1. tetragonal InIr$_{4}$TlU$_{4}$ [P4/m, no. 83], under biaxial strain of +2.25% in the (001) plane: DFT (PBEsol) cell volume per atom 20.4 Å^3/atom